Simulation summary

Formula  Theory  Remark  Segregation energy relative to the same defect in bulk TaN (negative = favourable) [eV]
in-plane diffusion of the Ta vacancy within the (11$\bar{2}$1) twin boundary in WC-type TaN  PBEsol  not checked against measurements  -1.03